DFT results

β-MoNi<sub>4</sub>, +0.75% [110] uniaxial strain by DFT (r2SCAN) → density of states within about 0.2 eV of the Fermi level 0.972 states/eV per atom, energy relative to the unstrained cell 0.366 meV/atom, uniaxial stress, positive in tension 1.600 GPa
Ca3Ag2In (space group P4/mmm) by HISS (remark: doubtful) → density of states within about 0.2 eV of the Fermi level 0.554 states/eV per atom
ZrIr2Co (space group P4/mmm), -1.2% biaxial strain in the (100) plane by hybrid DFT (HSE06) → density of states within about 0.2 eV of the Fermi level 0.461 states/eV per atom, mean Fermi velocity 5.989 10⁵ m/s, energy relative to the unstrained cell 6.001 meV/atom, mean in-plane stress, positive in tension -5.764 GPa
VPt (space group P4/mmm) by mTASK → density of states within about 0.2 eV of the Fermi level 0.522 states/eV per atom, mean Fermi velocity 5.680 10⁵ m/s
CuZrN2 (space group P3m1) by WC → density of states within about 0.2 eV of the Fermi level 0.952 states/eV per atom, mean Fermi velocity 2.383 10⁵ m/s
Pt6GeSi2 (space group Fmmm), +1.6% biaxial strain in the (001) plane by DFT (r2SCAN) → density of states within about 0.2 eV of the Fermi level 0.250 states/eV per atom, mean in-plane stress, positive in tension 6.444 GPa
ZrSnSe<sub>4</sub> (space group No. 10), same cell size and shape as ZrTiSe<sub>4</sub> by vdW-DF → density of states within about 0.2 eV of the Fermi level 0.221 states/eV per atom
Sc<sub>3</sub>AlO (space group No. 221), +1.5% (111) biaxial strain by DFT (PBEsol) → density of states within about 0.2 eV of the Fermi level 0.664 states/eV per atom, energy relative to the unstrained cell 4.969 meV/atom, mean in-plane stress, positive in tension 3.281 GPa